When Ca3MoO6 [R-3] is calculated with r2SCAN, the elastic constant C11 is 203 GPa, the elastic constant C12 is 74.4 GPa, the elastic constant C13 is 86.7 GPa, the elastic constant C33 is 161 GPa, the elastic constant C44 is 46.9 GPa and the elastic constant C14 is -0.5 GPa.
When hexagonal AlGaV4N2 [P-6m2, No. 187] is calculated with r2SCAN, the elastic constant C11 is 321 GPa, the elastic constant C12 is 54.3 GPa, the elastic constant C13 is 102 GPa, the elastic constant C33 is 300 GPa and the elastic constant C44 is 133 GPa.
We ran r2SCAN+rVV10 on orthorhombic ZnSr2SbP [Cmc21, No. 36] and found that its elastic constant C11 is 114 GPa, its elastic constant C12 is 27.9 GPa, its elastic constant C13 is 17.7 GPa, its elastic constant C22 is 79.0 GPa, its elastic constant C23 is 19.4 GPa and its elastic constant C33 is 69.6 GPa.
When monoclinic Sr2Sb2S5 [P21/c, No. 14] is calculated with r2SCAN+rVV10, the elastic constant C44 is 11.7 GPa, the elastic constant C55 is 13.5 GPa, the elastic constant C66 is 14.2 GPa, the elastic constant C15 is 1.2 GPa, the elastic constant C25 is -1.0 GPa and the elastic constant C35 is -9.0 GPa.
When hexagonal Al9Co2La [P6/mmm, No. 191] is calculated with r2SCAN, the elastic constant C11 is 168 GPa, the elastic constant C12 is 80.6 GPa, the elastic constant C13 is 54.4 GPa, the elastic constant C33 is 186 GPa and the elastic constant C44 is 76.9 GPa.
When tetragonal AgNi6Cr [P4/mmm, No. 123] is calculated with r2SCAN, the elastic constant C11 is 253 GPa, the elastic constant C12 is 151 GPa, the elastic constant C13 is 146 GPa, the elastic constant C33 is 251 GPa, the elastic constant C44 is 111 GPa and the elastic constant C66 is 117 GPa.
When triclinic VCr2MnO6 [P1, No. 1] is calculated with r2SCAN+U, the elastic constant C11 is 342 GPa, the elastic constant C12 is 155 GPa, the elastic constant C13 is 147 GPa, the elastic constant C22 is 314 GPa, the elastic constant C23 is 144 GPa and the elastic constant C33 is 305 GPa.
We ran r2SCAN+rVV10 on triclinic Ga2MgTeSe3 [P1, No. 1] and found that its elastic constant C44 is 31.2 GPa, its elastic constant C55 is 31.5 GPa, its elastic constant C66 is 25.2 GPa, its elastic constant C14 is 1.1 GPa, its elastic constant C15 is -3.5 GPa and its elastic constant C16 is 3.4 GPa.
We ran r2SCAN+rVV10 on triclinic C4H5O3F3 [P-1, No. 2] and found that its elastic constant C11 is 63.6 GPa, its elastic constant C12 is 10.9 GPa, its elastic constant C13 is 0.4 GPa, its elastic constant C22 is 18.0 GPa, its elastic constant C23 is 8.0 GPa and its elastic constant C33 is 23.5 GPa.
When monoclinic SrMnP2O8 [C2/m, No. 12] is calculated with r2SCAN+U, the elastic constant C46 is -15.9 GPa.
When Ta2Co3Ge [P63/mmc] is calculated with r2SCAN, the elastic constant C11 is 395 GPa, the elastic constant C12 is 134 GPa, the elastic constant C13 is 134 GPa, the elastic constant C33 is 389 GPa and the elastic constant C44 is 83.1 GPa.
When Y6Si2Te3Se [C2/m] is calculated with r2SCAN+rVV10, the elastic constant C44 is 71.5 GPa, the elastic constant C55 is 38.2 GPa, the elastic constant C66 is 33.8 GPa, the elastic constant C15 is 16.3 GPa, the elastic constant C25 is -9.7 GPa and the elastic constant C35 is -7.8 GPa.
We ran r2SCAN on tetragonal ZnCdMg30O32 [P4/mmm, No. 123] and found that its elastic constant C11 is 302 GPa, its elastic constant C12 is 99.1 GPa, its elastic constant C13 is 98.9 GPa, its elastic constant C33 is 301 GPa, its elastic constant C44 is 147 GPa and its elastic constant C66 is 148 GPa.
We ran r2SCAN on monoclinic Ga2Cu4YCaSr4O14 [C2, No. 5] and found that its elastic constant C44 is 64.6 GPa, its elastic constant C55 is 58.2 GPa, its elastic constant C66 is 55.0 GPa, its elastic constant C15 is -2.3 GPa, its elastic constant C25 is -2.3 GPa and its elastic constant C35 is -6.7 GPa.
When Sn3GeS4 [Pm] is calculated with r2SCAN+rVV10, the elastic constant C11 is 37.9 GPa, the elastic constant C12 is 34.8 GPa, the elastic constant C13 is 16.5 GPa, the elastic constant C22 is 87.0 GPa, the elastic constant C23 is 16.2 GPa and the elastic constant C33 is 52.1 GPa.
We ran r2SCAN on monoclinic Ti10C9 [C2/c, No. 15] and found that its elastic constant C44 is 184 GPa, its elastic constant C55 is 187 GPa, its elastic constant C66 is 185 GPa, its elastic constant C15 is -0.4 GPa, its elastic constant C25 is -4.6 GPa and its elastic constant C35 is 6.6 GPa.
We ran r2SCAN on monoclinic IrCuS4 [P21/c, No. 14] and found that its elastic constant C44 is 66.9 GPa, its elastic constant C55 is 54.2 GPa, its elastic constant C66 is 52.0 GPa, its elastic constant C15 is 15.1 GPa, its elastic constant C25 is 0.0 GPa and its elastic constant C35 is -6.1 GPa.
When rhombohedral Sn3Ge2Te6 [R-3m, No. 166] is calculated with r2SCAN+rVV10, the elastic constant C11 is 65.8 GPa, the elastic constant C12 is 29.2 GPa, the elastic constant C13 is 27.9 GPa, the elastic constant C33 is 43.1 GPa, the elastic constant C44 is 12.4 GPa and the elastic constant C14 is -6.5 GPa.
When orthorhombic PbRb2O3 [Pnma, No. 62] is calculated with r2SCAN, the elastic constant C11 is 109 GPa, the elastic constant C12 is 15.4 GPa, the elastic constant C13 is 31.9 GPa, the elastic constant C22 is 71.8 GPa, the elastic constant C23 is 31.8 GPa and the elastic constant C33 is 59.8 GPa.
When triclinic CoC2O4·4H2O [P-1, No. 2] is calculated with r2SCAN+U+rVV10, the elastic constant C45 is 7.7 GPa, the elastic constant C46 is 13.3 GPa and the elastic constant C56 is 2.9 GPa.
When tetragonal GaMn4Ta3 [P4/mmm, No. 123] is calculated with r2SCAN, the elastic constant C11 is 325 GPa, the elastic constant C12 is 123 GPa, the elastic constant C13 is 120 GPa, the elastic constant C33 is 229 GPa, the elastic constant C44 is 103 GPa and the elastic constant C66 is 96.4 GPa.
We ran r2SCAN on orthorhombic Fe2TlSe2 [Cmcm, No. 63] and found that its elastic constant C11 is 75.4 GPa, its elastic constant C12 is 27.6 GPa, its elastic constant C13 is 26.9 GPa, its elastic constant C22 is 58.4 GPa, its elastic constant C23 is 30.6 GPa and its elastic constant C33 is 83.9 GPa.
We ran r2SCAN on LaMgRu [C2/m] and found that its elastic constant C46 is -6.5 GPa.
When HfCoAl2 [Cmcm] is calculated with r2SCAN, the elastic constant C11 is 233 GPa, the elastic constant C12 is 86.7 GPa, the elastic constant C13 is 132 GPa, the elastic constant C22 is 268 GPa, the elastic constant C23 is 92.9 GPa and the elastic constant C33 is 212 GPa.
We ran r2SCAN+rVV10 on C8H10Cl2O4Pb2 [P21/c] and found that its elastic constant C44 is 14.9 GPa, its elastic constant C55 is 16.2 GPa, its elastic constant C66 is 13.6 GPa, its elastic constant C15 is 15.8 GPa, its elastic constant C25 is 8.2 GPa and its elastic constant C35 is 3.0 GPa.
We ran r2SCAN+rVV10 on monoclinic K5RbBr6 [C2/m, No. 12] and found that its elastic constant C44 is 14.8 GPa, its elastic constant C55 is 14.8 GPa, its elastic constant C66 is 9.8 GPa, its elastic constant C15 is -7.1 GPa, its elastic constant C25 is 7.1 GPa and its elastic constant C35 is 0.0 GPa.
We ran r2SCAN on Lu2CoB6 [Pbam] and found that its elastic constant C44 is 153 GPa, its elastic constant C55 is 153 GPa and its elastic constant C66 is 216 GPa.
When orthorhombic HfCuTlSe3 [Cmcm, No. 63] is calculated with r2SCAN, the elastic constant C44 is 11.0 GPa, the elastic constant C55 is 28.6 GPa and the elastic constant C66 is 22.2 GPa.
We ran r2SCAN on orthorhombic MnB2 [Pmmn, No. 59] and found that its elastic constant C44 is 278 GPa, its elastic constant C55 is 201 GPa and its elastic constant C66 is 184 GPa.
When tetragonal SrLi2GeS4 [I-42m, No. 121] is calculated with r2SCAN, the elastic constant C11 is 88.0 GPa, the elastic constant C12 is 28.4 GPa, the elastic constant C13 is 30.6 GPa, the elastic constant C33 is 56.4 GPa, the elastic constant C44 is 27.1 GPa and the elastic constant C66 is 28.9 GPa.
We ran r2SCAN on monoclinic ZnCuF5 [C2/c, No. 15] and found that its elastic constant C44 is 12.4 GPa, its elastic constant C55 is 58.5 GPa, its elastic constant C66 is 16.4 GPa, its elastic constant C15 is 42.3 GPa, its elastic constant C25 is -12.6 GPa and its elastic constant C35 is -16.1 GPa.
When Sr2Cu3O4Cl2 [I4/mmm] is calculated with r2SCAN, the elastic constant C11 is 217 GPa, the elastic constant C12 is 87.9 GPa, the elastic constant C13 is 27.5 GPa, the elastic constant C33 is 45.7 GPa, the elastic constant C44 is 17.2 GPa and the elastic constant C66 is 48.7 GPa.